ScGa2Y3N6 in C2/m, #12; SevenNet-0 (machine-learned potential); Voigt–Reuss–Hill shear modulus 46.66 GPa; Hill-averaged Young's modulus 128.3 GPa; ν (Hill average) 0.375; longitudinal wave velocity of the polycrystalline aggregate 6.326 km/s; transverse elastic wave velocity in the polycrystal 2.829 km/s; θD^el 407.2 K
NaTaO2S in P4/mmm; GGA-PBE; enthalpy of formation -2.1 eV atom⁻¹